Calculated properties

Task: estimate the r2SCAN meta-GGA result for hexagonal LaY2N3 [P61, #169].
Answer: density ρ 5.35 g/cm³, E_hull (compound itself excluded from the hull) 113 meV atom⁻¹ and cohesive energy 6.13 eV/atom

Q: What does the study of a defect (r2SCAN, against HSE06's band edges) give for H in an interstitial position in tetragonal BeZnPo2 [I-42d, #122]?
A: The defect formation enthalpy at mid-gap EF under the growth conditions most favourable to the defect is 1.84 eV.

Task: estimate the r2SCAN meta-GGA result for MnAl [Pmma].
Answer: volume 14.0 A^3/atom

Q: What does r2SCAN meta-GGA give for orthorhombic Gd3In5(110) surface [Cmcm, #63]?
A: The surface energy γ is 0.97 J/m^2.

Q: What does HSE06 hybrid DFT give for tetragonal CaHf4O9 [I-4, #82]?
A: The calculated minimum direct energy gap is 6.07 eV.

Q: What does PBE0 give for orthorhombic CeHf2O6 [Pbcn, #60]?
A: The calculated energy band gap is 4.54 eV.

Q: What does r2SCAN+rVV10 give for monoclinic Na2SnGeP2 [Pm, #6]?
A: The ΔEf is -0.35 eV/atom.

Q: What does r2SCAN+rVV10 give for tetragonal Mg5InAl9Te20 [I-4, #82]?
A: The density ρ is 4.42 g/cm³, the E_hull (compound itself excluded from the hull) is 0 meV atom⁻¹ and the cohesive energy is 3.41 eV/atom.